First-principles data

1. dehydrated a-SiO₂ (strained, exposed Si sites, 1.4 free OH nm⁻²), O atom (in C7H6O; bonded to C, and to Si of the surface) of reacted benzaldehyde (inserted into a surface Si-O bond), surface coverage 0.69 nm⁻²: r2SCAN ΔSCF on r2SCAN+rVV10 geometries (remark: not checked against measurements; one small patch, and a learned potential made the glass; the surface is metastable, as it has a lower form; other products may be lower) core-level O 1s binding-energy shift (relative to O bonded to C in gaseous benzaldehyde) 0.57 eV, initial-state part of the O 1s shift (relative to O bonded to C in gaseous benzaldehyde) 0.76 eV, final-state (screening) part of the O 1s shift (relative to O bonded to C in gaseous benzaldehyde) -0.19 eV
2. amorphous 2:2:1 indium-gallium-zinc oxide, Zn atom (bonded to 4 O at 1.99 to 2.10 Å), defect-free, melt-quenched sample 5: DFT (r2SCAN) (remark: such values missed their lab check; a learned potential made the glass) quadrupole coupling C_Q of ⁶⁷Zn -14.6 MHz, field-gradient asymmetry η 0.58
3. H-passivated Si(110), reaction SiCl2(g) + H* → SiHCl2* (insertion in a surface bond) at a surface Si atom, 1.25 nm² simulation cell: transition-state theory on ωB97M-V//r2SCAN+rVV10 with a CCSD(T) cluster correction (remark: not checked against measurements) log10 of the rate constant of crossing the barrier in s⁻¹ (from the adsorbed state, 800 °C) 8.9, log10 of the rate constant of crossing the barrier in s⁻¹ (from the adsorbed state, 1000 °C) 9.4
4. amorphous HfO2 between TiN(001) electrodes with 5.2 more O per nm², O atom (bonded to 1 H at 0.97 Å, 1 Ti at 2.00 Å and 1 Hf at 2.39 Å; bonded to the added H; 2.1 Å into the amorphous HfO2 from the electrode's outer plane) at interstitial H (2.4 Å into the amorphous HfO2 from the electrode's outer plane) in a stack: PBEsol ΔSCF on r2SCAN geometries (remark: atoms' shifts narrowly missed their lab check; one small model of the interface; the stack has a lower, rebuilt form) core-level O 1s binding-energy shift (relative to the same atom without the defect) 1.55 eV, initial-state part of the O 1s shift (relative to the same atom without the defect) 0.57 eV, final-state (screening) part of the O 1s shift (relative to the same atom without the defect) 0.98 eV
5. amorphous HfO₂ with 6.7 OH per 100 Å² of surface, (cyclopentadienyl)tris(dimethylamido)hafnium adsorbed on a full inhibitor layer of bis(dimethylamino)dimethylsilane (bound by SiMe2(NMe2)2 + H* → SiC4H12N* + C2H7N; 1.7 per nm²), 1.19 nm² periodic slab model: HSE06-D3(BJ)//r2SCAN+rVV10 (remark: not checked against measurements; one patch of a glass that a learned potential made) molecular adsorption energy (negative if bound) -0.90 eV
6. LaPdSn₂ in Cmcm, r²SCAN geometry, a < c < b setting: r2SCAN+SOC + Boltzmann transport with a constant relaxation time (remark: the same calculation in r2SCAN missed its lab check on Hall coefficients for a constant mean free path; a component's sign depends on the scattering that is assumed; so anisotropic that a polycrystal's value can lie far from the mean) ordinary weak-field Hall coefficient at 295 K (negative if electron-like) (field along a) 7.09 ×10⁻¹⁰ m³/C, ordinary weak-field Hall coefficient at 295 K (negative if electron-like) (field along b) 0.572 ×10⁻¹⁰ m³/C, ordinary weak-field Hall coefficient at 295 K (negative if electron-like) (field along c) 1.27 ×10⁻¹⁰ m³/C, ordinary weak-field Hall coefficient at 295 K (negative if electron-like) (averaged over directions) 2.98 ×10⁻¹⁰ m³/C
7. bare W(110), reaction WF5* → WF4* + F* (further dissociation; following WF6 → WF5* + F*; the grafted W is bonded to four W of the surface), 1.13 nm² cell: r2SCAN+rVV10 W-F distance at the transition state (a bond that the reaction breaks) 2.00 Å, lower bound on the transition state's imaginary frequency 112 cm-1
8. rutile-type TiO₂–SiO₂ superlattice with (101) interfaces, layers alternately 2 and 2 cation planes thick, stress-free, space group P21/c, axes in the ideal rutile setting, mechanically clamped single-domain response at 0 K: DFT-LDA (remark: the same calculation in r2SCAN+rVV10 missed its lab check; undoped rutile TiO2 comes out much too soft) permittivity between fields of ±1 MV/cm (normal to the layers) 22.2, polarization induced by 1 MV/cm (normal to the layers) 1.87 μC/cm², energy density stored at 1 MV/cm (normal to the layers) 0.94 J/cm³
9. I + Ta system (two neutral atoms in free space), in the lowest electronic state located: scalar-relativistic r2SCAN highest occupied orbital energy (0.4 Å apart) -5.23 eV, highest occupied orbital energy (0.45 Å apart) -4.77 eV, highest occupied orbital energy (0.5 Å apart) -5.44 eV, highest occupied orbital energy (0.6 Å apart) -4.74 eV, highest occupied orbital energy (0.7 Å apart) -4.36 eV, highest occupied orbital energy (0.8 Å apart) -4.23 eV
10. Ti(OiPr)4 adsorbed on bare anatase TiO2(101), molecularly adsorbed at 0.52 per nm²: HSE06-D3//r2SCAN+rVV10 (remark: not checked against measurements; at best metastable, as a reacted form is lower in r2SCAN+rVV10) adsorption energy (negative if bound) -2.80 eV
11. gas-phase dissociation InMe2(iBu) → InMe2 + iBu: ωB97M-V//ωB97X-D3(BJ) (remark: not checked against measurements) bond dissociation energy at 0 K 2.62 eV
12. 4H-silicon carbide, Ni_Si, 4H polytype, charge +1, spin 1/2, on the hexagonal site of Si, about Cs symmetry, nucleus: Ni with 4 C at 1.92 to 1.94 Å, part of the defect and with the most spin: r2SCAN on HSE06 geometries (remark: transition-metal guests' couplings missed their lab check; the orbital term is left out, and may be large) axial ⁶¹Ni hyperfine coupling b (A∥ = a + 2b) -40.9 MHz
13. hydrogen-passivated Si₀.₅Ge₀.₅(100)-2×1 surface (one H on each dimer atom), reacted SiH2 (inserted into a surface Ge-Si bond), surface coverage 0.82 nm⁻²: r2SCAN on r2SCAN+rVV10 geometries (remark: one random arrangement of the alloy; other products may be lower) shift of the vacuum level by the adsorbate (relative to the adsorbate-free surface) -0.01 eV
14. the gas-phase reaction Al(MeCp)I2 → AlI2 + MeCp: a collision-limit estimate on PBE0-D3(BJ) with Lindemann falloff (remark: not checked against measurements) log10 of an upper bound on the rate constant in s⁻¹ (300 °C, in 100 Pa of N2) -8.5
15. C₆H₅NH₂ + Si(CH₃)(OSiH₃)₃ → CH₄ + Si(OSiH₃)₃(NHC₆H₅) transition state (gas phase), singlet path; second reactant: a molecular model of a methyl; surface modeled: a low-k organosilicate: ωB97X-D3(BJ) Si-N distance (forming bond) 1.86 Å, Si-N Mayer bond order (forming bond) 0.75
16. the reaction H2* + O* → OH* + H* on Mo/N-terminated β-Mo2N(001): RPBE//rev-vdW-DF2 activation barrier from the separately adsorbed reactants 0.54 eV
17. amorphous Al2O3 with 7.2 OH per nm², reaction C4H10O3P* + H* → BuPO3H2 at a full inhibitor layer of butylphosphonic acid (bound by BuPO3H2 + OH* → PC4H10O3* + H2O; 5.4 per nm²), 1.11 nm² cell: transition-state theory on HSE06-D3(BJ)//r2SCAN+rVV10 (remark: r2SCAN+rVV10 missed its lab check on layers' densities and losses; a higher saddle may lie on the way; one patch of a glass that a learned potential made; other bonds change too; the loss may only thin the layer; the slab has a lower form) log10 of the net rate per site in s⁻¹, ignoring competing reactions (150 °C) -2.9, log10 of the net rate per site in s⁻¹, ignoring competing reactions (250 °C) 0.1, log10 of the net rate per site in s⁻¹, ignoring competing reactions (350 °C) 2.2, log10 of the net rate per site in s⁻¹, ignoring competing reactions (450 °C) 3.7
18. germanium, Cuᵢ: DFT (r2SCAN) Bader charge of the Cu atom (defect charge +1) 0.15 e
19. Ta on Si's site in a stack of amorphous SiO₂ between TaN(001) electrodes with 4.0 more O per nm², distance 2.2 Å to the electrode's outermost atomic plane, interface 1, bonds to 4 O, 8.0×10¹³ cm⁻²: hybrid DFT (HSE06) (remark: one site in one model; the defect moves or rebonds away from this site; includes another atom's leaving its site; another form of the defect shifts it differently; only its sign was checked against measurements) shift of the electron barrier (positive if the effective work function rises) -0.07 eV
20. Sm-doped, O-deficient tetragonal Hf₀.₅Zr₀.₅O₂ (P42/nmc) with Sm on 6.25% of cation sites and compensating vacancies on 1.56% of O sites, σ = 0, single SQS configuration, Hf₁₅Zr₁₅Sm₂O₆₃: DFT-LDA (remark: not checked against measurements; the tetragonal cell is distorted, and is tetragonal only on average) shortest edge of the pseudocubic cell 5.044 Å, middle edge of the pseudocubic cell 5.062 Å, longest edge of the pseudocubic cell 5.092 Å
21. a Si dangling bond (backed by three Si) with added H near the interface of Al2O3 on Si(001), 0.9 Å into the Si from interface 1, the upper (001) face of Si against Al2O3: hybrid DFT (HSE06) (remark: one site in one model; a lower structure may be missing; this method missed its lab check) passivation reaction energy (negative if exothermic) exchanging atoms with H2 molecules (Fermi level at mid-gap of Si) -0.89 eV
22. gas-phase reaction InBr3 + HF → InFBr2 + HBr: transition-state theory on r2SCAN-D4//ωB97M-V (remark: not checked against measurements; the saddle lies below the separated products; a lower saddle may have been missed; the barrier from the reactants' complex may be much higher) log10 of the rate per molecule in s⁻¹ under 100 Pa of the co-reactant (200 °C) 0.2, log10 of the rate per molecule in s⁻¹ under 100 Pa of the co-reactant (300 °C) 1.5, log10 of the rate per molecule in s⁻¹ under 100 Pa of the co-reactant (400 °C) 2.1
23. Ru(0001) (clean surface), reaction Ru(tmm)(CO)3 → Ru(tmm)(CO)2* + CO* (Ru(tmm)(CO)3 = tricarbonyl(trimethylenemethane)ruthenium) at a full inhibitor layer of (dimethylamino)trimethylsilane (bound by SiMe3(NMe2) → SiC5H14N* + ½ H2; 1.9 per nm²), 1.57 nm² slab cell, gas phase at 10 Pa: transition-state theory on rev-vdW-DF2//r2SCAN+rVV10 (remark: not checked against measurements; from a constrained structure, not a true saddle; the inhibitors move aside, over an unknown barrier; the top may be a constrained point on the way into the layer; with estimated vibrations) log10 of the net rate per site in s⁻¹, ignoring competing reactions (150 °C) -14.7, log10 of the net rate per site in s⁻¹, ignoring competing reactions (250 °C) -12.2, log10 of the net rate per site in s⁻¹, ignoring competing reactions (350 °C) -10.5
24. SiICH₃ adsorbed on the Si-terminated Mo₃Si(110) surface: r2SCAN+rVV10//rev-vdW-DF2 (remark: the same calculation in rev-vdW-DF2 missed its lab check) formation energy (against CH4(g), SiH4(g), HI(g) and H2(g)) -1.77 eV